Calculated properties

compound; space group; case; method; total magnetization for charge state q = +4 [Bohr magnetons]; total magnetization for charge state q = +3 [Bohr magnetons]; total magnetization for charge state q = +2 [Bohr magnetons]; total magnetization for charge state q = -2 [Bohr magnetons]
monoclinic HfO2; P21/c; C on O's site next to Si on Hf's site; HSE06; 0; 1; 0; 0